{"compound": "Al3GaO6", "space_group": "R-3", "system": "neutral Al vacancy (site 1 of 2), 40-atom cell, from the pure elements", "method": "MACE-MPA-0 (machine-learned potential)", "formation enthalpy [eV]": 11.92}
{"compound": "Hf1 Mg1 O6 Sr1 Ti1", "space_group": "Pmmm, no. 47", "method": "RPBE", "remark": "doubtful: the cell and its end members may not have kept one structure", "mixing enthalpy with respect to P4/mmm Sr₂HfTiO₆ and P4/mmm Mg₂HfTiO₆ [meV/atom]": 3.010}